Computed values

| formula | system | functional | remark | result |
|---|---|---|---|---|
| pristine W(110) | reaction SiH2I2 → SiH2I* + I* at a full inhibitor layer of butanethiol (bound by BuSH → C4H9S* + ½ H2; 6.1 per nm²), 10 Pa gas pressure, 1.48 nm² cell | transition-state theory on r²SCAN+rVV10 | not checked against measurements; a higher saddle may lie on the way; from a constrained structure, not a true saddle; the inhibitors move aside, over an unknown barrier; the top may be a constrained point on the way into the layer; with estimated vibrations | log10 of the prefactor of the reaction from the adsorbed state in s⁻¹ (400 °C) 12.9 |
| TiN(111) with a full monolayer of O at the next-layer N lattice sites and 1/3 ML H bonded to O | reaction Ru(C6H6)(chd) → C12H13Ru* + H* (by C-H scission; Ru(C6H6)(chd) = (benzene)(1,3-cyclohexadiene)ruthenium), 10 Pa gas pressure, 0.93 nm² cell | transition-state theory on r²SCAN+rVV10 | this method missed its lab check on sticking probabilities; a higher saddle may lie on the way; a structure isn't fully relaxed; other bonds change too; with estimated vibrations | log10 of the prefactor of the reaction from the adsorbed state in s⁻¹ (250 °C) 13.3; log10 of the rate constant of the reaction from the adsorbed state in s⁻¹ (250 °C) -15.8 |